Calculated properties

a-GaZnO (Ga:Zn = 5:1), O atom (of those within 4 Å) whose 1s level changes most at an O vacancy holding one H (charge -1; with two electrons trapped on metals)
functional: r2SCAN
remark: such values missed their lab check; a learned potential made the glass; most sites are probably less stable than at charge +1
size of the quadrupole coupling C_Q of ¹⁷O (mean over 6 sites): 4.51 MHz
size of the quadrupole coupling C_Q of ¹⁷O (lowest of 6 sites): 2.12 MHz
size of the quadrupole coupling C_Q of ¹⁷O (highest of 6 sites): 5.82 MHz
scatter (1σ) of the size of the quadrupole coupling C_Q of ¹⁷O (over 6 sites): 1.33 MHz